r2SCAN+rVV10 run on RuIr(10-10) surface (#164), 4.7 Å thick film finished: workfunction = 5.28 eV